Simulation summary

Ba2NpRuO6 (Fm-3m)
functional: r2SCAN+U
net magnetization: 0.079 T
spin polarization at the Fermi level: 100 %

ScMgPdAg (F-43m)
functional: r²SCAN
partial DOS of Sc 3d states at E_F per eV and Sc atom: 1.23
partial DOS of Pd 4d states at E_F per eV and Pd atom: 0.17
partial DOS of Ag 4d states at E_F per eV and Ag atom: 0.051

ZrInBi2 (No. 123)
functional: r2SCAN+rVV10
Bader partial charge averaged over Zr sites: 1.27 e
Bader partial charge averaged over In sites: 0.10 e
Bader partial charge averaged over Bi sites: -0.68 e

La3P2S (No. 164)
functional: r2SCAN+rVV10
hyperbolic bandwidth: 0.00 eV
average interband ε₂ between 800 and 2500 nm: 0.48

ThBrCl3 (No. 63)
functional: r2SCAN+rVV10
hole DOS mass m_dh: 10 m₀
effective density of states for holes at T = 300 K: 8.2e+20 cm^-3
splitting of the top two valence bands: 0.00 eV

Ba2Ge (Pnma)
functional: r2SCAN shifted to the HSE06 gap
refractive index along the a axis at 589 nm: 3.37
refractive index n along [010] at λ = 589 nm: 3.56
index of refraction along c at a wavelength of 589 nm: 3.60

Zn4P6ON12 (No. 217)
functional: r²SCAN
bulk modulus B: 169 GPa

Tl6SCl4 (No. 128)
functional: r2SCAN+rVV10
thallium 6s occupation number per atom: 1.8
occupied Tl 6s band center relative to the valence band maximum: -4.34 eV
thallium 6p occupation number per atom: 0.9
sulfur 3p occupation number per atom: 4.6
occupied S 3p band center relative to the valence band maximum: -1.99 eV
chlorine 3p occupation number per atom: 5.4